CmAs (Fm-3m)
functional: r2SCAN+rVV10
mean atomic basin volume of curium from Bader analysis: 20.9 Å3
mean Bader basin volume V_Bader of As: 30.7 Å3

CaPb2UO6 (P21/c)
functional: r2SCAN
elastic tensor component C44: 39.1 GPa
elastic tensor component C55: 40.1 GPa
elastic tensor component C66: 41.1 GPa
elastic tensor component C15: 9.2 GPa
elastic tensor component C25: 8.8 GPa
elastic tensor component C35: 11.7 GPa

CuCe2TlS4 (Cmcm)
functional: HSE06
theoretical Eg^dir: 2.11 eV

In2CuSc (I4/mmm)
functional: r2SCAN
formation enthalpy: -0.38 eV/atom

KRb5H6 (C2/m)
functional: r2SCAN+rVV10
hole effective mass along b: 1.2 m_0
mh* perpendicular to that direction: 1.1 m_0

SnAl2Ti5 (I4/mmm)
functional: r2SCAN
bulk modulus B: 116 GPa

CrSc2K3Se6 (C2/m)
functional: r2SCAN+rVV10
magnetization: 0.12 T

MgSb2H4F16 (P-1)
functional: r2SCAN+rVV10 shifted to the HSE06 gap
energy at which direct absorption first reaches 1 per micrometre: 7.79 eV
theoretical onset–gap separation (E_onset − E_gap): 0.25 eV
energy at which direct absorption first reaches 10 per micrometre: 8.21 eV
optical absorption coefficient for vertical transitions at a wavelength of 589 nm: 0.00 per μm
ideal solar cell efficiency η (thickness L = 0.5 μm, direct absorption): 0.0 %

LiAg2NbSe4 (P-42m)
functional: r2SCAN+rVV10 shifted to the HSE06 gap
ordinary refractive index at 589 nm: 2.62
RI at 589 nm (along c): 2.56

CrLaF6 (Fm-3m)
functional: r2SCAN+U
V/N: 19.0 Å³ per atom

MnCsTe2 (C2/m)
functional: r2SCAN+rVV10
net magnetic moment μ: 0.00 Bohr magnetons per atom

FeNbGe (P4/nmm)
functional: r2SCAN
first-neighbor distance r(Fe–Ge): 2.49 Å
first-neighbor distance r(Nb–Ge): 2.66 Å